Crystal & Space group & System & Functional & Result \\
\hline
ruthenium tetraboride (RuB4) & Pnnm & under an applied pressure of 4 GPa & DFT (r2SCAN) & density of states within about 0.2 eV of the Fermi level 0.222 states/eV per atom \\
cobalt monoaluminide (CoAl) & Cm & (010)-plane biaxial strain: -1% & DFT-PBEsol & density of states within about 0.2 eV of the Fermi level 0.843 states/eV per atom; spin polarisation near the Fermi level -21.08 %; largest spin moment on one atom 0.422 μB; energy relative to the unstrained cell 2.348 meV/atom; mean in-plane stress, positive in tension -3.108 GPa \\
Ni2Pt3Co2Fe & P4mm & - & WC & density of states within about 0.2 eV of the Fermi level 1.218 states/eV per atom; spin polarisation near the Fermi level -58.54 %; largest spin moment on one atom 2.815 μB \\
ordered Ba0.5Sr0.5Bi3 & P4/mmm & -3% uniaxial deformation along [100] & DFT-PBEsol & density of states within about 0.2 eV of the Fermi level 0.531 states/eV per atom; uniaxial stress, positive in tension -0.767 GPa \\
β-Ni3Sb & Fm-3m & - & revPBE & density of states within about 0.2 eV of the Fermi level 0.704 states/eV per atom; mean Fermi velocity 4.933 10⁵ m/s \\
PtPdCo2 & P21/m & - & optB88-vdW & density of states within about 0.2 eV of the Fermi level 1.098 states/eV per atom; spin polarisation near the Fermi level -67.77 %; largest spin moment on one atom 1.806 μB \\
rock-salt scandium monosulphide & Fm-3m & - & DFT-PBEsol & density of states within about 0.2 eV of the Fermi level 0.505 states/eV per atom; mean Fermi velocity 7.530 10⁵ m/s; shear modulus (Hill average) 59.09 GPa; Young's modulus (Hill average) 150.7 GPa; elastic constant C11 273.3 GPa; elastic constant C12 31.01 GPa \\
Pt3NiGe2Si2 & Pm & - & DFT (r2SCAN) & density of states within about 0.2 eV of the Fermi level 0.257 states/eV per atom \\
TiGeSi & C2/c & uniaxial [100] strain of +1.5%, laterally clamped & DFT-PBEsol & density of states within about 0.2 eV of the Fermi level 0.367 states/eV per atom \\
SnV2PbO6 & Fm-3m & - & DFT-PBE & density of states within about 0.2 eV of the Fermi level 0.350 states/eV per atom; spin polarisation near the Fermi level 14.06 %; largest spin moment on one atom 0.304 μB \\
elemental gallium-I & - & under an applied pressure of 8 GPa & DFT (LDA) & density of states within about 0.2 eV of the Fermi level 0.164 states/eV per atom; mean Fermi velocity 8.746 10⁵ m/s \\
MoNbS3Se & P3m1 & +0.5% uniaxial deformation along [1-100] & PBE+D3(BJ) & density of states within about 0.2 eV of the Fermi level 0.454 states/eV per atom; energy relative to the unstrained cell 0.194 meV/atom; uniaxial stress, positive in tension 0.879 GPa \\